Simulation summary

IrSiS (space group P21/c) was studied in DFT-r2SCAN, where its calculated density equals 8.76 g cm⁻³ and its atomisation energy per atom equals 5.64 eV atom⁻¹.

Experimentally, V2As (phase not stated) has a density of 6.39 g/cm³. V<sub>2</sub>As (space group P4/nmm) was studied in DFT-PBEsol, where its calculated density equals 7.22 g cm⁻³ and its Fermi-level density of states equals 0.97 per eV per atom.

Within DFT-PBE, U<sub>7</sub>N<sub>6</sub>Te<sub>4</sub> (space group I4/mmm) is found to have a calculated density of 11.01 g cm⁻³, an energy relative to competing phases of 19 meV per atom, an atomisation energy per atom of 6.22 eV atom⁻¹ and a Fermi-level density of states of 1.44 per eV per atom.

Li<sub>13</sub>Cr<sub>5</sub>O<sub>18</sub> (space group C2) was studied in r2SCAN+U+rVV10, where its calculated density equals 3.59 g cm⁻³ and its energy relative to competing phases equals 46 meV per atom.

TiCrGe (space group P-62m) was studied in r2SCAN+rVV10, where its calculated density equals 6.41 g cm⁻³, its energy relative to competing phases equals 11 meV per atom, its atomisation energy per atom equals 4.70 eV atom⁻¹ and its Fermi-level density of states equals 0.43 per eV per atom.

HfTaV4 (space group F-43m) was studied in DFT-PBE, where its calculated density equals 9.94 g cm⁻³, its atomisation energy per atom equals 6.04 eV atom⁻¹ and its Fermi-level density of states equals 2.33 per eV per atom.

RbCu2Sb2 (space group I4/mmm) was studied in r2SCAN+rVV10, where its calculated density equals 6.24 g cm⁻³, its energy relative to competing phases equals 74 meV per atom, its atomisation energy per atom equals 3.10 eV atom⁻¹ and its Fermi-level density of states equals 0.26 per eV per atom.

Lu<sub>4</sub>Pt<sub>7</sub>Ge<sub>6</sub> (space group Im-3m) was studied in DFT-r2SCAN, where its calculated density equals 13.96 g cm⁻³, its energy relative to competing phases equals 24 meV per atom, its atomisation energy per atom equals 5.69 eV atom⁻¹ and its Fermi-level density of states equals 0.37 per eV per atom.